Formula & Space group & System & Theory & Result \\
\hline
Cs2K2AuBi & Pmn21 & - & r2SCAN+rVV10 & density ρ 5.06 g cm⁻³; cohesive energy 2.04 eV per atom \\
tetragonal LuOI (lutetium oxide iodide) & No. 129 & - & DD-r2SCANH with spin-orbit coupling & excess of the smallest direct bandgap over the fundamental bandgap at the DD-r2SCANH level 0.31 eV \\
trigonal EuCd$_2$As$_2$ & No. 164 & - & r2SCAN & enthalpy of formation -0.78 eV per atom \\
tetragonal Cu$_2$ZnGeSe$_4$ (CZGeSe) & No. 82 & - & HSEsol & magnetization M 0.00 Bohr magnetons per atom \\
rhombohedral CuRhSe$_2$ & No. 160 & - & r2SCAN & density ρ 7.19 g cm⁻³; signed distance to the hull of all other phases (positive above) 73 meV per atom; cohesive energy 3.95 eV per atom; Fermi-level density of states 0.16 per eV per atom \\
tetragonal Sr$_3$Lu$_2$O$_5$Cl$_2$ & No. 139 & - & DD-r2SCANH with spin-orbit coupling & calculated band gap 6.25 eV \\
monoclinic HfTeSe & No. 8 & - & r2SCAN+rVV10 & magnetization M 0.00 Bohr magnetons per atom \\
VPSe3 & C2/m & - & r2SCAN+rVV10 & calculated minimum direct band gap 1.45 eV \\
rhombohedral LiTm(TeO$_3$)$_2$ & No. 146 & - & r2SCAN+rVV10 & shear modulus of elasticity 21.1 GPa; elastic modulus 52 GPa \\
monoclinic KNaHgTe$_2$ & No. 10 & - & r2SCAN & volume 34.8 Å^3/atom \\
trigonal CsTlHfF$_6$ & No. 147 & - & HSE06 & calculated band gap 7.01 eV \\
orthorhombic K$_2$NiPt$_2$Se$_4$ & No. 69 & - & HSE06 & calculated minimum direct band gap 1.55 eV \\
RbBaTaS4 & Pnma & - & HSEsol & calculated band gap 3.33 eV \\
Li2CuO2 & Immm & - & r2SCAN & stabilisation energy of spiral magnetic order with respect to the lowest-energy collinear order 0.5 meV per magnetic atom; spin-spiral period length 2π/q 8 Å; angle away from parallel or antiparallel alignment for the spiral's nearest rotating spins 48 degrees; spin-spiral rotation angle per unit length 453 ° per nm \\
trigonal Rb$_2$AlTi$_2$BO$_8$ & No. 143 & gap: HSE06 & the Bethe-Salpeter equation (on r2SCAN's bands, from HSE06's gap) & first optically allowed excitonic transition energy (using the HSE06 bandgap) 4.17 eV \\
CsPbBi & Imm2 & - & r2SCAN & density ρ 6.85 g cm⁻³; signed distance to the hull of all other phases (positive above) -43 meV per atom; cohesive energy 2.35 eV per atom \\
monoclinic Cu$_3$Mn$_2$O$_4$F$_2$ & No. 12 & - & r2SCAN & enthalpy of formation -1.47 eV per atom \\
cubic Sc$_3$Pb & No. 221 & - & PBE & enthalpy of formation -0.28 eV per atom \\
VTcB2 & Imma & - & r2SCAN & enthalpy of formation -0.67 eV per atom \\
monoclinic Ba$_2$SrTeO$_6$ & No. 12 & - & HSEsol & calculated minimum direct band gap 5.66 eV; density ρ 6.33 g cm⁻³ \\
orthorhombic Ni$_2$Al & No. 65 & - & r2SCAN & volume 11.2 Å^3/atom \\
monoclinic Y$_8$Rh$_3$Si$_8$ & No. 6 & - & r2SCAN & enthalpy of formation -0.95 eV per atom \\
Bi₃Mg₃SrLi & R3m, no. 160 & - & HSEsol & enthalpy of formation -0.66 eV per atom \\
orthorhombic KAg$_2$VS$_4$ & No. 28 & - & r2SCAN+rVV10 & volume 26.7 Å^3/atom \\
double perovskite dicesium sodium yttrium hexachloride & - & - & PBE & compression modulus 18 GPa \\
tetragonal Cs$_2$AgCl$_4$ & No. 139 & - & r2SCAN+rVV10 & magnetization M 0.00 Bohr magnetons per atom \\
triclinic WICl & No. 2 & - & r2SCAN+rVV10 & volume 27.7 Å^3/atom \\
monoclinic Ag$_2$NiF$_6$ & No. 12 & - & r2SCAN+U & enthalpy of formation -1.59 eV per atom \\
orthorhombic Li$_3$CuO$_3$ & No. 47 & - & a learned potential, on a structure that the potential relaxed and DFT didn't & MLIP-relaxed volume (no DFT relaxation) 9.69 Å^3/atom; formation energy from a machine-learning potential on its own relaxed structure without DFT relaxation -1.566 eV per atom; ML-potential decomposition energy (negative if stable, structure relaxed by the potential and not by DFT) 96 meV per atom \\
hexagonal Mn$_5$Ge$_3$N & No. 193 & - & r2SCAN & enthalpy of formation -0.21 eV per atom \\
monoclinic TiMoBr$_2$Cl$_4$ & No. 12 & - & PBEsol+DMFT at 600 K & relative spectral weight of the magnetic ions at the poorer edge of that gap 39 % \\
YPb2 & Cmcm & - & derived from the RPA on formation and cohesion (on PBEsol's orbitals) & RPA formation energy of the compound per Pb atom -0.73 eV \\